First-principles data

Crystal & Symmetry & System & Method & Remark & Result \\
\hline
As12 Be8 Mn1 P4 Si7 & P1, triclinic & - & r²SCAN & the magnetic order is undecided & magnetization M 0.1 μB per atom \\
wurtz-stannite Cu$_2$HgSiS$_4$(010) surface & - & - & HSE06, as a correction to r2SCAN+rVV10 & - & HSE06-calculated ionization energy (IE) 5.86 eV; electron affinity (EA) from the HSE06 hybrid functional 4.18 eV \\
BaAg2O2 & I41/amd & - & r²SCAN & - & mean atomic volume 19 Å³ per atom \\
B2 CoGa & Pm$\bar{3}$m, cubic & - & r²SCAN & - & ρ$_{calc}$ 9.17 g/cc; crystal binding energy relative to isolated atoms 3.97 eV atom⁻¹; DOS at E$_F$ 0.313 per eV per atom \\
ZrTi2N & P63/mmc & (10-10) surface & r²SCAN & - & work function 3.7 eV \\
hcp Fe & P6$_3$/mmc, hexagonal & - & r2SCAN, harmonic & - & r2SCAN frequency of the lowest optical mode at Γ (negative values denote imaginary frequencies) -121 cm^-1; highest zone-centre mode frequency from r²SCAN, neglecting LO–TO splitting 322 cm^-1; lowest r2SCAN phonon frequency at zone-boundary points q = G/2 (negative if imaginary) -91 cm^-1; frequency of the leading phonon instability in r²SCAN (negative, 0 if no mode is unstable) -121 cm^-1; maximum phonon frequency (r2SCAN) 322 cm^-1 \\
Ba1 O4 Sn3 & P$\bar{3}$, trigonal & - & r²SCAN & - & formation energy -1.7 eV atom⁻¹ \\
thortveitite-type Ca$_2$As$_2$O$_7$ & C2/m, monoclinic & - & HSE & - & calculated direct gap E$_g$^dir 5.69 eV \\
FeCu3Al6 & P3m1 & - & r²SCAN & - & magnetization M 0.0 μB per atom \\
Bi3 Ca2 Sr3 & P6$_3$/mcm, hexagonal & compare: mixture & LDA & - & volume V calculated within the local density approximation (LDA) 33.19 Å³ per atom; LDA-calculated formation enthalpy ΔH$_f$ at 0 K -0.956 eV atom⁻¹; maximum local magnetic moment (LDA) 0.03 μB \\
C15 ScFe$_2$(211) surface & - & - & r²SCAN & - & γ$_{surf}$ 2.1 J/m^2 \\
CuMgVO4 & Cmcm & - & r²SCAN & - & mean atomic volume 11 Å³ per atom \\
Ni1 O4 S1 & Cmcm, orthorhombic & - & r2SCAN+rVV10 & - & calculated band gap E$_g$ 2.7 eV \\
Mg8Cd8O15Te & P1 & - & r2SCANh & - & magnetization M 0.0 μB per atom \\
Ta1 Te4 W1 & Pmn2$_1$, orthorhombic & - & r2SCAN+rVV10 & - & mean atomic volume 26 Å³ per atom \\
Hg2 P4 Si1 Sn1 & I$\bar{4}$, tetragonal & - & r²SCAN & - & magnetization M 0.0 μB per atom \\
wurtzite BeO & P63mc & N on O's site & r2SCAN, against HSE06's band edges & - & depth of the donor charge transition level from the CBM 8.15 eV; ionisation energy of the defect's deepest level with respect to the closer band edge 2.83 eV; dopant acceptor ionization energy E$_A$ − E$_V$ 2.83 eV \\
Pr5 Si3 & I4/mcm, tetragonal & - & r²SCAN & - & mean atomic volume 27 Å³ per atom \\
Br2 O1 Rb4 & P$\bar{6}$2m, hexagonal & - & HSE & - & calculated direct gap E$_g$^dir 2.64 eV \\
Ca2 Ga3(211) surface & Immm, orthorhombic & - & r²SCAN & - & work function 3.2 eV \\
C2 Ti1 U1 & R$\bar{3}$m, rhombohedral & NM calculation & r²SCAN & - & mean atomic volume 12 Å³ per atom \\
Pd20 Sb7(01$\bar{1}$2) surface & R$\bar{3}$, rhombohedral & - & r2SCAN+rVV10 & - & work function 4.8 eV \\
B2 Mg1 O6 Sr2 & C2/m, monoclinic & - & r2SCAN+rVV10 & - & shear elastic modulus 56 GPa; Young's modulus (Y) 144 GPa \\
B6 Rb1(111) surface & Pm$\bar{3}$m, cubic & - & r²SCAN & - & γ$_{surf}$ 1.3 J/m^2 \\
Al5 Mn2 Ta1 & I4/mmm, tetragonal & - & r²SCAN & - & bulk modulus B$_0$ 111 GPa \\
Cr5N6 & P63/mcm & - & r2SCAN+U & - & shear elastic modulus 166 GPa; Young's modulus (Y) 400 GPa \\
Cu3 Pd2(111) surface & P4/mmm, tetragonal & - & r²SCAN & - & γ$_{surf}$ 1.7 J/m^2 \\
O8 Sn1 Ti3 & P2/m, monoclinic & - & HSE & - & magnetization M 0.0 μB per atom \\
Al2 Si1 Te1 & I$\bar{4}$2d, tetragonal & elements: Al and Te & r²SCAN & - & minimum Al/Te site-exchange energy 3.38 eV \\
In2SbP & I-42d & (101) surface & r2SCAN+rVV10 & - & γ$_{surf}$ 0.8 J/m^2 \\
LaRu2Si2N & I4/mmm & (103) surface & r²SCAN & - & work function 4.2 eV \\
Mn3 Si1 W2 & P6$_3$/mmc, hexagonal & - & r²SCAN & - & shear elastic modulus 158 GPa; Young's modulus (Y) 391 GPa \\